First-principles data

* CdSrS$_{2}$O$_{8}$ (P$\bar{3}$m1): PBEsol B$_{0}$ 68 GPa
* Ta2TiNi (P4mm), on the lattice of Zr2TiNi: HSEsol calculated VBM–CBM gap 0.00 eV
* AuGeAs$_{2}$ (C2/m), +3% equibiaxial strain in (100): LDA density of states N(E) averaged over approximately E$_{F}$ ± 0.2 eV 0.314 states/eV per atom, mean magnitude of the group velocity on the Fermi surface 8.898 10⁵ m/s
* NiSnF6 (R-3), at 5 GPa: HSEsol (remark: without LO-TO splitting) highest Γ-point phonon frequency 648 cm-1
* SnCoMnTi (F$\bar{4}$3m), +3% equibiaxial strain in (001): HSE06 elastic strain energy 29.23 meV/atom, mean biaxial stress (tension positive) 11.06 GPa
* Ga$_{2}$ZnCu$_{3}$ (P4/mmm), lattice fixed to that of Ir$_{3}$ZnGa$_{2}$: PET-OMat-S (machine-learned potential) (remark: without LO-TO splitting) highest Γ-point phonon frequency 160 cm-1
* Zn$_{2}$SeTe (R$\bar{3}$m): PET-OMAD-S (machine-learned potential) lowest zone-center optical phonon frequency (negative if imaginary) 17.80 cm-1
* Cs2AuI (R-3m): HSE06 crystal density 4.366 g cm⁻³, ⟨d$_{NN}$⟩ 3.801 Å, unit-cell edge length a 5.408 Å, c lattice constant 26.57 Å, mean I-site bond distance (CN = 6) 3.882 Å
* Ni$_{2}$ScSi$_{2}$ (I4/mmm): PBEsol ΔH$_{f}$ -0.86 eV/atom
* B$_{3}$As$_{2}$Sb (I$\bar{4}$m2), under 10 GPa: PET-OMat-S (machine-learned potential) average κ$_{L}$ at 300 K 303.5 W/m-K, basal-plane (⊥ c) lattice thermal conductivity at T = 300 K 364.2 W/m-K, direction-averaged lattice contribution to the thermal conductivity at 300 K with every element isotopically pure 350.8 W/m-K
* GaB$_{4}$As$_{3}$PSb (P1), -0.8% uniaxial deformation along [100]: r²SCAN unit-cell edge length a 4.982 Å, cell parameter along the b axis 6.103 Å, c lattice constant 6.116 Å, crystal density 5.235 g cm⁻³, ⟨d$_{NN}$⟩ 2.086 Å, min. B–1NN distance 1.985 Å
* ScNaTe2 (P-421m): rSCAN (remark: doubtful: it includes the strain energy of another functional's geometry) ΔH$_{f}$ -1.25 eV/atom
* Ru$_{4}$NiCo$_{3}$ (Im$\bar{3}$m): WC density of states N(E) averaged over approximately E$_{F}$ ± 0.2 eV 1.808 states/eV per atom, DOS spin polarization near E$_{F}$ -46.33 %, largest on-site spin moment 1.442 μ_B
* Ce3Tl3Se2STe3 (Cm): PBEsol crystal density 7.031 g cm⁻³, ⟨d$_{NN}$⟩ 3.033 Å, unit-cell edge length a 7.516 Å, cell parameter along the b axis 13.02 Å, c lattice constant 8.151 Å, ∠(a, c) of the conventional cell 107.9 degrees
* GaIn$_{3}$Se$_{2}$S$_{2}$ (Cm), under 6 GPa: r²SCAN+D3(BJ) V/N 21.1 Å3/atom
* Ni4Sn5Ge3 (P-43m), +2.4% uniaxial strain along [001]: rMS-RPBEl (remark: doubtful) density of states N(E) averaged over approximately E$_{F}$ ± 0.4 eV 0.380 states/eV per atom